AlN(10-10) (clean surface), reaction Zn(C2H5)2(g) → ZnC2H5* + C2H5* (dissociative adsorption; ZnC2H5 goes to the N atom and C2H5 to the Al atom) at two bonded surface atoms (bare Al and bare N), simulation cell of area 1.23 nm²; r²SCAN+rVV10 (remark: this method missed its lab check on barriers; no saddle was found); activation barrier (from the start of the path): 0.00 eV
Si0.5Ge0.5(100)-(2×1), with one H on each dimer atom, reaction Si-H* + AlCl3 → Si-AlCl2* + HCl (ligand exchange on a hydrogen-ended surface), 1.22 nm² cell; rev-vdW-DF2//r²SCAN+rVV10 (remark: not checked against measurements; one random arrangement of the alloy); activation barrier (from the adsorbed state): 1.37 eV; transition-state energy (relative to the separated reactants): 0.67 eV; reverse barrier (from the adsorbed products): 0.31 eV; overall barrier (largest rise from any state to a later one, desorption included): 1.54 eV
bare wz-ZnO(10-10) surface, reaction Ti(OiPr)4 → Ti(OiPr)3* + OiPr* (dissociative adsorption), surface supercell of 1.34 nm²; ωB97M-V//r²SCAN+rVV10 (remark: r2SCAN+rVV10 missed its lab check on barriers; a lower path may exist; crowded by its periodic images); activation barrier (from the adsorbed state): 0.87 eV; transition-state energy (relative to the separated reactants): -2.97 eV; reverse barrier: 0.03 eV
clean (110) face of InAs, reaction H2Se(g) → SeH* + H* (dissociative adsorption; SeH goes to the In atom and H to the As atom) at two bonded surface atoms (bare In and bare As), surface supercell of 1.57 nm²; ωB97M-V//r²SCAN+rVV10 (remark: r2SCAN+rVV10 missed its lab check on barriers); activation barrier (from the adsorbed state): 0.96 eV; transition-state energy (relative to the separated reactants): 0.24 eV; reverse barrier: 1.33 eV
α-quartz SiO₂(0001) at a coverage of 9.7 F nm⁻², etch step (*O)SiF3 + CF4(g) → *OCF3 + SiF4(g) (CF4 breaking the last Si-O back bond; once the site has reacted with 1 HF), in-plane cell area of 1.44 nm²; RPBE//r²SCAN+rVV10 (remark: r2SCAN+rVV10 missed its lab check on barriers); activation barrier (from the adsorbed state): 5.42 eV; transition-state energy (relative to the separated reactants): 5.54 eV; reverse barrier (from the adsorbed products): 5.46 eV; overall barrier (largest rise from any state to a later one, desorption included): 5.54 eV
otherwise clean GaP(110) surface, reaction Al(CH3)2* → AlCH3* + CH3* (decomposition of an adsorbed fragment; the group's CH3 moves to a surface Ga atom that is bonded to its site, and its Al atom bonds to a surface P atom that is two bonds from its site) at two bonded surface atoms (Ga-CH3 and P-Al(CH3)2), simulation cell of area 1.25 nm²; HSE06-D3(BJ)//r²SCAN+rVV10 (remark: r2SCAN+rVV10 missed its lab check on barriers; the surface rearranged as it relaxed); activation barrier (from the start of the path): 0.38 eV; reverse barrier: 0.21 eV
H/Ge(110) surface, H-covered everywhere but the reaction site, reaction B(CH3)3(g) → B(CH3)2* + CH3* (dissociative adsorption) at two bonded surface atoms (bare Ge and bare Ge), surface supercell of 1.36 nm²; r²SCAN+rVV10 (remark: this method missed its lab check on barriers); activation barrier (from the adsorbed state): 0.69 eV; transition-state energy (relative to the separated reactants): 0.33 eV; reverse barrier: 1.50 eV; overall barrier (largest rise from any state to a later one): 0.69 eV
β-ZrF4(-111), ligand transfer F* + SiCl3(CH3) → Cl* + SiFCl2(CH3), which hands Cl to a top Zr atom (originally bonded to 6 F), 1.80 nm² cell; rev-vdW-DF2//r²SCAN+rVV10 (remark: r2SCAN+rVV10 missed its lab check on barriers); activation barrier (from the adsorbed state): 0.94 eV; transition-state energy (relative to the separated reactants): 0.49 eV; reverse barrier (from the adsorbed products): 1.15 eV; overall barrier (largest rise from any state to a later one, desorption included): 0.94 eV
Si(110), with one H on each top Si atom, reaction Si-H* + SiH3(NiPr2) → Si-SiH3* + HNiPr2 (ligand exchange on a hydrogen-ended surface), 1.25 nm² cell; ωB97M-V//r²SCAN+rVV10 (remark: not checked against measurements); activation barrier (from the adsorbed state): 1.24 eV; transition-state energy (relative to the separated reactants): 0.69 eV; reverse barrier (from the adsorbed products): 0.94 eV; overall barrier (largest rise from any state to a later one, desorption included): 1.25 eV
diamond(100)-(2×1), with one F on each dimer atom, etch step F(g) → F (on the site's own C), with the surface's C-C parted (the first reaction of F• near the C-C back bond of (*C)2(*CF)CF), 1.01 nm² cell; RPBE//r²SCAN+rVV10 (remark: r2SCAN+rVV10 missed its lab check on barriers; another bond may react more easily; semilocal DFT tends to lower or remove radicals' barriers); activation barrier (from the adsorbed state): 2.93 eV; transition-state energy (relative to the separated reactants): 2.92 eV; reverse barrier: 0.75 eV
clean (110) face of AlSb, reaction SiH4(g) → SiH3* + H* (dissociative adsorption; SiH3 goes to the Sb atom and H to the Al atom) at two bonded surface atoms (bare Al and bare Sb), surface supercell of 1.61 nm²; ωB97M-V//r²SCAN+rVV10 (remark: r2SCAN+rVV10 missed its lab check on barriers); activation barrier (from the adsorbed state): 1.28 eV; transition-state energy (relative to the separated reactants): 0.84 eV; reverse barrier: 1.52 eV; overall barrier (largest rise from any state to a later one): 1.28 eV
bare anatase TiO2(101), reaction N2H4 → NHNH2* + H* (dissociative adsorption), 1.16 nm² cell; HSE06-D3(BJ)//r²SCAN+rVV10 (remark: r2SCAN+rVV10 missed its lab check on barriers; a higher saddle may lie on the way); activation barrier (from the adsorbed state): 1.24 eV; transition-state energy (relative to the separated reactants): -0.18 eV; reverse barrier: 0.27 eV
a-Na₂Si₂O₅, reaction Na-O + H2 → Na-H + H-O of one molecule with one Na-O bond, at a representative 2.24 Å Na–O bond, with the attacked Na coordinated by 5 O, and the leaving O by 1 Si and 3 Na at 86°, 116° and 120° to that bond; r²SCAN+rVV10 (remark: barely checked against measurements; a learned potential made the glass; other bonds change too; probably about 0.2 eV too low, to judge by coupled cluster on molecules; the search is unsure in glasses with a metal; the attacked bond doesn't fully break); activation barrier (from the molecule's lowest state beside the bond): 0.77 eV
hydroxylated m-ZrO₂(-111) (4.5 bridging OH nm⁻²), reaction O-H* + Sn(NMe2)4 → O-Sn(NMe2)3* + HNMe2 (first ligand exchange), simulation cell of area 1.33 nm²; r²SCAN+rVV10 (remark: this method missed its lab check on barriers); activation barrier (from the adsorbed state): 0.12 eV; transition-state energy (relative to the separated reactants): -2.17 eV; reverse barrier (from the adsorbed products): 0.17 eV
clean (11-20) face of InN, reaction N2H4(g) → N2H3* + H* (dissociative adsorption; N2H3 goes to the In atom and H to the N atom) at two bonded surface atoms (bare In and bare N), surface supercell of 1.40 nm²; RPBE//r²SCAN+rVV10 (remark: r2SCAN+rVV10 missed its lab check on barriers; a higher saddle may lie on the way); activation barrier (from the adsorbed state): 0.86 eV; transition-state energy (relative to the separated reactants): -0.20 eV; reverse barrier (from an intermediate): 0.57 eV
bare (010) surface of β-Ga₂O₃, etch step (*F)(*O)2(*OH)GaF2 → the surface without it + GaF3(g) (GaF3 leaving; once the site has reacted with 3 HF), in-plane cell area of 1.37 nm²; RPBE//r²SCAN+rVV10 (remark: not checked against measurements; it's only for a move to another site; the saddle may be that of another motion; the surface is metastable, as it has a lower form); activation barrier: 1.08 eV; reverse barrier (from the adsorbed products): 1.00 eV
F-covered amorphous HfO₂ (6.7 F atoms/nm²), ligand transfer F* + GaCl3 → Cl* + GaFCl2, which hands Cl to a top Hf atom (originally bonded to 5 F and 1 O), cell area 1.19 nm²; HSE06-D3(BJ)//r²SCAN+rVV10 (remark: r2SCAN+rVV10 missed its lab check on barriers; a higher saddle may lie on the way; a lower path may exist; one patch of a glass that a learned potential made; the barrier may be largely the molecule's release from another site; the surface is metastable, as it has a lower form); activation barrier (from the adsorbed state): 0.86 eV; transition-state energy (relative to the separated reactants): -0.84 eV; reverse barrier (from the adsorbed products): 0.31 eV
pristine In₀.₅Ga₀.₅As(110) surface, etch step (*AsH)(*Br)2GaBr → the surface without it + GaBr3(g) (GaBr3 leaving; once the site has reacted with 3 HBr), cell area 1.46 nm²; rev-vdW-DF2//r²SCAN+rVV10 (remark: not checked against measurements; no saddle was found; the alloy is an ordered stand-in); activation barrier: 1.42 eV
bare Re(0001), reaction WCl5 → WCl4* + Cl* (dissociative adsorption), 1.05 nm² cell; r²SCAN+rVV10 (remark: this method missed its lab check on barriers; a barrierless path may exist; a lower path may exist); activation barrier (from the adsorbed state): 0.03 eV; transition-state energy (relative to the separated reactants): -5.00 eV; reverse barrier: 0.13 eV
2×1 reconstructed (001) surface of 3C-SiC covered with H, reaction AlCH3(g) + H* → AlH(CH3)* (insertion in a surface bond) at a surface Si atom, surface supercell of 1.52 nm²; r²SCAN+rVV10 (remark: not checked against measurements); activation barrier (from the adsorbed state): 0.69 eV; transition-state energy (relative to the separated reactants): 0.12 eV; reverse barrier: 1.96 eV
a-GeSe₂, reaction Ge-Se + NH3 → Ge-NH2 + H-Se of one molecule with one Ge-Se bond, reaction at the bond whose TS lies lowest of those examined; r²SCAN+rVV10 (remark: barely checked against measurements; a learned potential made the glass; probably about 0.2 eV too low, to judge by coupled cluster on molecules; a higher saddle may lie on the way); activation barrier (from the molecule's lowest state beside the bond): 0.80 eV
hydroxylated α-phase Al₂O₃(0001) at 15.3 bridging OH per nm², reaction O-WF5* + H2O → O-WF4(OH)* + HF (co-reactant's ligand exchange; following O-H* + WF6 → O-WF5* + HF; the grafted W is bonded to one O of the surface), simulation cell of area 1.37 nm²; rev-vdW-DF2//r²SCAN+rVV10 (remark: r2SCAN+rVV10 missed its lab check on barriers); activation barrier (from the adsorbed state): 0.93 eV; transition-state energy (relative to the separated reactants): 0.26 eV
2×1-reconstructed Ge(001), otherwise H-terminated, reaction B2H6(g) → BH3* + BH3(g) (dissociative adsorption; one BH3 stays on the Ga atom) at the two atoms of one dimer (bare Ge and bare Ga), surface supercell of 2.56 nm²; HSE06-D3(BJ)//r²SCAN+rVV10 (remark: r2SCAN+rVV10 missed its lab check on barriers; the products lie above the transition state; the saddle covers only part of the step); activation barrier (from the adsorbed state): 0.52 eV; transition-state energy (relative to the separated reactants): 0.07 eV; overall barrier (largest rise from any state to a later one, desorption included): 1.10 eV
(2×1) phase of H-covered Ge(001), reaction SiH3CH3(g) + H* → SiH2CH3* + H2(g) (exchange with a surface group; the two bonds swap partners) at a surface Sn atom next to Ge, surface supercell of 2.56 nm²; RPBE//r²SCAN+rVV10 (remark: not checked against measurements; a lower path may exist); activation barrier (from the adsorbed state): 2.08 eV; transition-state energy (relative to the separated reactants): 2.27 eV; reverse barrier (from the adsorbed products): 2.41 eV; overall barrier (largest rise from any state to a later one, desorption included): 2.27 eV
FSG dielectric (SiOF) with [F] = 7 at.% (Si₃₆F₈O₆₈), reaction Si-O + H2S → Si-SH + H-O of one molecule with one Si-O bond, reaction at the bond whose TS lies lowest of those examined; r²SCAN on r²SCAN+rVV10 geometries (remark: barely checked against measurements; the glass is a bond-switching model; probably about 0.2 eV too low, to judge by coupled cluster on molecules); activation barrier (from the molecule's lowest state beside the bond): 1.77 eV
a-Si₃N₄ surface model with 4.3 NH₂ sites and 4.3 NH sites per nm², etch step (*N)SiF3 + HF(g) → *NH + SiF4(g) (HF breaking the last Si-N back bond, with a neighbouring group of the surface as the proton's relay; once the site has reacted with 2 HF; the site also has a dative bond to *NH2), initial d(Si–F) = 1.61, 1.61 and 1.63 Å, d(Si–N) = 1.73 and 2.15 Å at the reacting Si, 1.73 Å bond cleaved, 1.16 nm² supercell; r²SCAN+rVV10 (remark: this method missed its lab check on barriers; a barrierless path may exist; a lower path may exist; its edge-sharing tetrahedra may be unusually reactive; one patch of a glass that a learned potential made; one site of one small amorphous model; the saddle covers only part of the step; the surface is metastable, as it has a lower form); activation barrier (from the adsorbed state): 2.30 eV; transition-state energy (relative to the separated reactants): 1.41 eV; reverse barrier (from an intermediate): 2.75 eV
a-La₂Si₂O₇, reaction Si-O + HBr → Si-Br + H-O of one molecule with one Si-O bond, attack at the Si of one SiO4 unit, 1.66 Å bond taken as typical, leaving O shared by 2 Si with a bridging angle of 118°; r²SCAN+rVV10 (remark: barely checked against measurements; a learned potential made the glass; other bonds change too; probably about 0.2 eV too low, to judge by coupled cluster on molecules; the search is unsure in glasses with a metal; the highest of 3 saddles; includes the molecule's move from another atom, where it may react more easily; next to no barrier is left with zero-point energy; a higher saddle may lie on the way); activation barrier (from the molecule's lowest state beside the bond): 0.03 eV
(0001) surface of GaN with an Cl : top-Ga ratio of 3 : 4, etch step *GaCl2 + HCl(g) → *GaCl2-Cl + H (on 1 N), where Cl is shared with Ga and Ga (HCl splitting its H-Cl bond), cell area 1.05 nm²; r²SCAN+rVV10 (remark: not checked against measurements; a higher saddle may lie on the way; a lower path may exist; the polar slab has an unscreened field; the saddle covers only a later part of the step); activation barrier (from the adsorbed state): 2.02 eV; transition-state energy (relative to the separated reactants): 1.82 eV; overall barrier (largest rise from any state to a later one): 2.02 eV
a-Ta₂O₅ surface with OH coverage of 4.7 nm⁻², etch step *Ta + *OH + HI(g) → *Ta-I + H2O(g) (HI turning OH into H2O), Ta site with six starting O neighbours at 1.86, 1.90, 1.93, 1.97, 2.16, 2.17 Å, cell area 1.27 nm²; rev-vdW-DF2//r²SCAN+rVV10 (remark: not checked against measurements; a higher saddle may lie on the way; one patch of a glass that a learned potential made; the saddle covers only a later part of the step; the surface is metastable, as it has a lower form); activation barrier (from the start of the path): 0.40 eV; transition-state energy (relative to the separated reactants): -0.34 eV
α-AlF₃(01-12) decorated with a single added AlF₃ unit, ligand transfer F* + TiCl4 → Cl* + TiFCl3, which hands Cl to the added Al atom (originally bonded to 5 F; already with 2 Cl in place of as many F), cell area 1.92 nm²; HSE06-D3(BJ)//r²SCAN+rVV10 (remark: r2SCAN+rVV10 missed its lab check on barriers; a higher saddle may lie on the way; a lower path may exist; other bonds change too; the barrier may be largely the molecule's release from another site); activation barrier (from the adsorbed state): 0.82 eV; transition-state energy (relative to the separated reactants): -0.76 eV; reverse barrier (from the adsorbed products): 0.45 eV
amorphous SiO2 with one OH group to six Si (modelled as Si36O75H6), reaction Si-OH + HBr → Si-Br + H2O of one molecule with one Si-OH bond, mean over 3 typical bonds; PBE0-D3(BJ) on r²SCAN+rVV10 geometries (remark: barely checked against measurements; the glass is a bond-switching model; probably about 0.2 eV too low, to judge by coupled cluster on molecules; a higher saddle may lie on the way; at some sites a higher saddle may lie on the way); activation barrier (from the molecule's lowest state beside the bond): 0.98 eV
hydrogenated amorphous silicon, with 10% H (modelled as H12Si108), reaction Si-Si + HCl → Si-Cl + H-Si of one molecule with one Si-Si bond, at one 2.29 Å bond picked for a low transition state, with the attacked Si bonded to 4 Si, and the leaving Si to 4 Si at angles of 62°, 111° and 138° to the bond; r²SCAN+rVV10 (remark: barely checked against measurements; a learned potential made the glass; probably about 0.2 eV too low, to judge by coupled cluster on molecules; the attacked bond doesn't fully break); activation barrier (from the molecule's lowest state beside the bond): 0.11 eV